Computed values

r²SCAN+rVV10 gives the etch step Br2(g) → Br (on 1 Hf and 1 O) + Br (on 2 Hf), with the surface's Hf-O formed, and Hf-O parted (Br2 breaking its Br-Br bond) on adsorbate-free m-HfO<sub>2</sub>(001) (1.06 nm² surface cell) (remark: the saddle covers only a later part of the step; the surface is metastable, as it has a lower form) a net Bader charge on the reacting Hf atom at the saddle point of 2.65 e and a net Bader charge on the reacting O atom at the saddle point of -1.03 e.